Calculations on rhenium diffusion via vacancies in IrO<sub>2</sub> (iridium oxide) (#136) (Ir-site substitutional–vacancy pair, vacancy also on the Ir site) with r2SCAN yield a net atomic charge of Re from Bader analysis, lowest-energy state of 2.84 e, a magnetic moment of the rhenium atom in the minimum-energy configuration of 0 μB, a defect-induced volume change upon relaxation, lowest-energy state of -1.0 Å3 and a minimum Re-O distance in the ground state of 1.77 Å.
Calculations on rhenium diffusing interstitially in MoC (molybdenum monocarbide) (#187) with r2SCAN yield a net atomic charge of Re from Bader analysis, lowest-energy state of 0.85 e, a magnetic moment of the rhenium atom in the minimum-energy configuration of 0 μB, a defect-induced volume change upon relaxation, lowest-energy state of 18.6 Å3, a minimum Re-C distance in the ground state of 2.04 Å and a minimum Re-Mo distance in the ground state of 2.33 Å.
With r2SCAN, we obtain for Re migration by the vacancy mechanism in RhSi (Pnma) (on Rh's site, paired with a vacancy of Rh, axes b < a < c) a QTAIM (Bader) net atomic charge of Re at the saddle point of -0.74 e, a magnetic moment of Re at the transition state of 0 μB, a saddle-point relaxation volume of 1.0 Å3, a shortest Re-Si interatomic distance at the saddle point of 2.22 Å and a shortest Re-Rh interatomic distance at the saddle point of 2.85 Å.